Computed values

We ran DFT (r2SCAN) on the 99Ru Mössbauer resonance in Sc$_2$TiRu$_2$ in Cmmm and found that its Ru isomer shift relative to Ru metal is 0.06 mm/s, its ruthenium nuclear quadrupole coupling e²Qq is 0.29 mm/s, its main component V$_{zz}$ of the EFG tensor at Ru is 3.76 ×10²¹ V/m² and its quadrupole asymmetry parameter for ruthenium is 0.35.
When CoNiPt$_6$ in P4/mmm is calculated with DFT (r2SCAN), the unscreened Drude plasma energy is 5.98 eV, the unscreened plasma energy (minimum over polarisation directions) is 5.78 eV, the −Re(ε)/Im(ε) at a wavelength of 633 nm is 0.60, the solar absorptance at zero transmittance is 25 %, the visible light transmission (VLT) through a 10 nm film is 15 % and the hyperbolic spectral bandwidth Δ(ħω) is 0.00 eV.